Simulation summary

Compound, Symmetry, Case, Method, Remark, Result
MgInSnBi, P4mm, -, DFT (LDA), doubtful, avg. Fermi velocity vF 8.421 10⁵ m/s
ordered In0.5Ga0.5S, I4/mcm, "neutral V_S, 32-atom cell, μi = μi(pure element)", DFT-PBEsol, -, formation enthalpy 2.26 eV
TaMo10, C2/m, -, DFT-PBEsol, -, calculated bandgap 0.00 eV
MgGa2GeO6(010) surface, C2/c, slab thickness = 10.4 Å, DFT-r2SCAN, -, conduction band minimum below the vacuum level 5.32 eV
χ-WCo3, -, "Pb_W, 1 out of 6", DFT-r2SCAN, -, D(E) averaged from about 0.4 eV below to about 0.4 eV above EF 0.725 states/eV per atom; degree of spin polarisation around EF -23.51 %; total spin magnetic moment of the cell 9.346 Bohr magnetons; largest atomic spin magnetic moment 0.756 Bohr magnetons
CaSn2Te3, P-3m1, -, OFR2, -, calculated bandgap 0.72 eV
YNi2Zn3, P6/mmm, "Sr_Y, 1 out of 6", DFT (LDA), -, D(E) averaged from about 0.4 eV below to about 0.4 eV above EF 0.589 states/eV per atom
Ag3SiTe4, Pmn2_1, "neutral V_Si, cell size N_atoms = 32", DFT-PBEsol, -, "avg. 1NN radial relaxation around the defect (+ outward, − inward) -0.444 Å; maximum host-atom displacement Δr_max 0.799 Å"
Cs2CuAuBr6, I4/mmm, "(100) surface, 3.8 Å film", HISS+SOC, -, IP 6.67 eV
Ni2AuGa, P4/mmm, "Zn_Ga, 1 out of 8", DFT-HSE06, "doubtful: the average over energy may be far from the value at the Fermi level itself, and can even change the other way", D(E) averaged from about 0.4 eV below to about 0.4 eV above EF 0.356 states/eV per atom
CuMoO4-III, P-1, -, DFT-PBEsol, not the ground state, degree of spin polarisation around EF -15.15 %; largest atomic spin magnetic moment 0.540 Bohr magnetons
Al2TaNbO8, P2, -, DFT-r2SCAN, -, calculated bandgap 3.77 eV